First-principles data

crystal, symmetry, functional, result, experiment
Sc3SbO7, "C2221, orthorhombic", GGA-PBEsol, density 4.88 g/cm³; energy above competing phases 63 meV/atom, -
ScMgCu4, "F-43m, cubic", r²SCAN, density 6.26 g/cm³; energy above competing phases -27 meV/atom; cohesive energy 3.78 eV/atom; states at Fermi level 0.45 per eV per atom, -
InAsTe3, "P21/m, monoclinic", r2SCAN+rVV10, density 6.32 g/cm³; energy above competing phases 25 meV/atom; cohesive energy 2.84 eV/atom; states at Fermi level 0.02 per eV per atom, -
pyrochlore PbTiO3, -, HSE, density 7.56 g/cm³; energy above competing phases 224 meV/atom, "PbTiO3 (macedonite, tetragonal, P4mm): density = 7.82 g/cm³ (natural mineral)"
Ag3Al2C, "P63/mmc, hexagonal", r²SCAN, density 7.32 g/cm³; energy above competing phases 131 meV/atom; cohesive energy 3.89 eV/atom; states at Fermi level 0.26 per eV per atom, -
Cs3Y6Sb2AsTe6, "P-31m, trigonal", r2SCAN+rVV10, density 5.34 g/cm³; energy above competing phases 24 meV/atom; cohesive energy 4.50 eV/atom, -
Na2ZnSiSe4, I-42m, r²SCAN, density 4.16 g/cm³; energy above competing phases 38 meV/atom; cohesive energy 3.24 eV/atom, -
LaTiSbO6, P2/m, r²SCAN, density 5.47 g/cm³; energy above competing phases -20 meV/atom; cohesive energy 5.98 eV/atom, -